{"compound": "the product complex of the gas-phase ligand exchange ReF6 + TiCl4 → ReClF5 + TiCl3F", "system": "doublet", "method": "r²SCAN-D4//ωB97X-D3(BJ)", "remark": "not checked against measurements; strong spin-orbit coupling is left out", "enthalpy relative to the separated reactants at 298 K [kJ/mol]": -26.7}
{"compound": "post-reactive complex in the gas-phase reaction of SiF(OCH₃)₃ with CH₃OH to give Si(OCH₃)₄ and HF", "system": "spin singlet", "method": "ωB97M-V//ωB97X-D3(BJ)", "remark": "not checked against measurements", "enthalpy relative to the separated reactants at 298 K [kJ/mol]": -1.0}
{"compound": "product complex of the gas-phase protolysis YCp3 + HCl → YCp2Cl + CpH", "system": "spin singlet", "method": "PW6B95-D3(BJ)//ωB97X-D3(BJ)", "remark": "not checked against measurements", "enthalpy relative to the separated reactants at 298 K [kJ/mol]": -99.9}
{"compound": "product-side complex on the gas-phase ligand-exchange pathway from VOCl₃ + AlH(CH₃)₂ to VH(O)Cl₂ + Al(CH₃)₂Cl", "system": "spin singlet", "method": "r²SCAN-D4//ωB97X-D3(BJ)", "remark": "not checked against measurements", "enthalpy relative to the separated reactants at 298 K [kJ/mol]": -122.1}
{"compound": "entrance-channel complex of the gas-phase MoF₅ + SiH₂Cl₂ → MoHF₄ + SiHCl₂F exchange reaction", "system": "spin doublet", "method": "r²SCAN-D4//ωB97X-D3(BJ)", "remark": "not checked against measurements", "enthalpy relative to the separated reactants at 298 K [kJ/mol]": -32.0}
{"compound": "the product complex of the gas-phase silylation Rh(EtCp)(cod) + SiH4 → Rh(SiH3)(cod) + EtCpH", "system": "singlet; EtCpH: 1-ethylcyclopentadiene, cod: 1,5-cyclooctadiene", "method": "PBE0-D3(BJ)//ωB97X-D3(BJ)", "remark": "not checked against measurements", "enthalpy relative to the separated reactants at 298 K [kJ/mol]": 23.9}
{"compound": "reactant complex of the gas-phase oxidative addition CuCp + CH3OH → CuH(CH3O)Cp", "system": "spin singlet", "method": "PBE0-D3(BJ)//ωB97X-D3(BJ)", "remark": "not checked against measurements", "enthalpy relative to the separated reactants at 298 K [kJ/mol]": -86.4}
{"compound": "post-reactive complex in the gas-phase reaction of RhCl(CO)₂ with HBr to give RhBr(CO)₂ and HCl", "system": "spin singlet", "method": "r²SCAN-D4//ωB97X-D3(BJ)", "remark": "not checked against measurements", "enthalpy relative to the separated reactants at 298 K [kJ/mol]": -95.0}
{"compound": "product complex of the gas-phase ligand exchange Rh(hfac)(CO)2 + Al(CH3)2Cl → RhCl(CO)2 + Al(hfac)(CH3)2", "system": "singlet; hfac: hexafluoroacetylacetonate", "method": "PW6B95-D3(BJ)//ωB97X-D3(BJ)", "remark": "not checked against measurements", "enthalpy relative to the separated reactants at 298 K [kJ/mol]": -138.0}
{"compound": "product complex of the gas-phase protolysis Mo(N(CH3)2)4 + CH3CH(CH3)OH → Mo(CH3CH(CH3)O)(N(CH3)2)3 + HN(CH3)2", "system": "spin singlet", "method": "ωB97M-V//ωB97X-D3(BJ)", "remark": "not checked against measurements", "enthalpy relative to the separated reactants at 298 K [kJ/mol]": -63.8}
{"compound": "intermediate minimum on the potential energy surface for the gas-phase ligand exchange ZrHCl₃ + BH₃ → ZrH₂Cl₂ + BH₂Cl", "system": "S = 0, new bonds formed and old bonds not yet broken", "method": "PW6B95-D3(BJ)//ωB97X-D3(BJ)", "remark": "not checked against measurements", "enthalpy relative to the separated reactants at 298 K [kJ/mol]": -96.7}
{"compound": "intermediate of the gas-phase ligand exchange MnCp2 + AlCl3 → MnCpCl + AlCpCl2", "system": "sextet, with both the old and the new bonds", "method": "ωB97M-V//ωB97X-D3(BJ)", "remark": "not checked against measurements; a ground state's spin is unsure", "enthalpy relative to the separated reactants at 298 K [kJ/mol]": -121.4}
{"compound": "reactant complex of the gas-phase oxidative addition IrCp + NH3 → IrH(NH2)Cp", "system": "2S+1 = 3", "method": "PW6B95-D3(BJ)//ωB97X-D3(BJ)", "remark": "not checked against measurements; strong spin-orbit coupling is left out", "enthalpy relative to the separated reactants at 298 K [kJ/mol]": -153.8}
{"compound": "the reactant complex of the gas-phase protolysis Pt(MeCp)(CH3)2Cl + HCl → Pt(MeCp)(CH3)Cl2 + CH4", "system": "singlet", "method": "PBE0-D3(BJ)//ωB97X-D3(BJ)", "remark": "not checked against measurements", "enthalpy relative to the separated reactants at 298 K [kJ/mol]": -37.2}
{"compound": "reactant complex of the gas-phase protolysis CuI + CH3CH(CH3)OH → Cu(CH3CH(CH3)O) + HI", "system": "spin singlet", "method": "r²SCAN-D4//ωB97X-D3(BJ)", "remark": "not checked against measurements", "enthalpy relative to the separated reactants at 298 K [kJ/mol]": -135.8}
{"compound": "the reactant complex of the gas-phase reaction Mo(MeCp)(CO)(NO) + Si(OH)3(Si(OH)3) → Mo(Si(OH)3)2(MeCp)(CO)(NO)", "system": "singlet; second reactant: a molecular model of an oxygen vacancy, which is an Si-Si bond; surface modeled: silica", "method": "PW6B95-D3(BJ)//ωB97X-D3(BJ)", "remark": "not checked against measurements", "enthalpy relative to the separated reactants at 298 K [kJ/mol]": -134.4}
{"compound": "reactant complex of the gas-phase protolysis Si(CH3)3(N(CH3)2) + CH3CH2OH → Si(CH3)3(OCH2CH3) + HN(CH3)2", "system": "spin singlet", "method": "r²SCAN-D4//ωB97X-D3(BJ)", "remark": "not checked against measurements", "enthalpy relative to the separated reactants at 298 K [kJ/mol]": -30.7}
{"compound": "entrance-channel complex of the gas-phase Al(CH₃)₂Cl + SiH(CH₃)₃ → AlH(CH₃)₂ + SiCl(CH₃)₃ exchange reaction", "system": "spin singlet", "method": "ωB97M-V//ωB97X-D3(BJ)", "remark": "not checked against measurements", "enthalpy relative to the separated reactants at 298 K [kJ/mol]": -37.9}
{"compound": "reactant complex (RC) of the gas-phase OAT reaction RuH₂(PF₃)₃ + N₂O → RuH₂(O)(PF₃)₃ + N₂", "system": "spin singlet", "method": "r²SCAN-D4//ωB97X-D3(BJ)", "remark": "not checked against measurements", "enthalpy relative to the separated reactants at 298 K [kJ/mol]": -82.6}
{"compound": "product complex of the gas-phase abstraction Cu(P(CH3)3)(acac) + O → Cu(CH3C(O)CHC(CH2)O)(P(CH3)3) + OH", "system": "triplet; acac: acetylacetonate", "method": "r²SCAN-D4//ωB97X-D3(BJ)", "remark": "not checked against measurements", "enthalpy relative to the separated reactants at 298 K [kJ/mol]": -268.1}
{"compound": "initial complex formed between TiBr₄ and CH₃SH in the gas phase before protolytic cleavage to Ti(CH₃S)Br₃ and HBr", "system": "spin singlet", "method": "ωB97M-V//ωB97X-D3(BJ)", "remark": "not checked against measurements", "enthalpy relative to the separated reactants at 298 K [kJ/mol]": -30.2}
{"compound": "pre-reactive complex in the gas-phase insertion reaction of SiH(CH₃)₃ with GeH₂ to give CH₃GeH₂SiH(CH₃)CH₃", "system": "spin singlet", "method": "PBE0-D3(BJ)//ωB97X-D3(BJ)", "remark": "not checked against measurements", "enthalpy relative to the separated reactants at 298 K [kJ/mol]": -65.9}
{"compound": "the reactant complex of the gas-phase reaction Al(CH3CH(CH3)O)(CH3)2 + SiF(OSiH3)3 → Al(CH3CH(CH3)O)(CH3)F + Si(CH3)(OSiH3)3", "system": "singlet; second reactant: a molecular model of a fluoride; surface modeled: silica", "method": "PBE0-D3(BJ)//ωB97X-D3(BJ)", "remark": "not checked against measurements", "enthalpy relative to the separated reactants at 298 K [kJ/mol]": -98.0}
{"compound": "product complex for the gas-phase abstraction reaction Ga(C₂H₅)₃ + NH₂ → Ga(CH₃CH)(C₂H₅)₂ + NH₃", "system": "spin doublet", "method": "r²SCAN-D4//ωB97X-D3(BJ)", "remark": "not checked against measurements", "enthalpy relative to the separated reactants at 298 K [kJ/mol]": -123.4}